Calculated properties

According to r²SCAN molecular dynamics, the recoil ejection of TiO4 from the surface of initially adsorbate-free TiN(100) slab with O added at an areal density of 8.4 nm⁻² (whole TiO4 group kicked away from the surface along its normal, ligands shared with neighbours included, 1 Ti-N and 4 O-Ti surface bonds, Ti 0.25 Å below the topmost atom, 0.71 nm² slab cell at 0 K) (remark: not checked against measurements; the threshold for a recoil of one of its atoms alone could be quite different) has a threshold recoil energy of 28.9 eV and a threshold recoil energy divided by the unrelaxed removal energy of 1.30.